Computed values

[r2SCAN on r2SCAN+rVV10 geometries] freestanding HfO₂ membrane with (1̄11) faces and 6 cation layers, derived from the monoclinic P21/c polymorph, clean surfaces, 1 Ba substituting for Hf and 1 O vacancy per 44 Å² cell, dopants in the central layers (remark: not checked against measurements): solution energy (taking up rock-salt BaO and giving off monoclinic HfO2) = 2.186 eV per Ba, magnitude of the doping-induced change in the vacuum-level step = 0.36 eV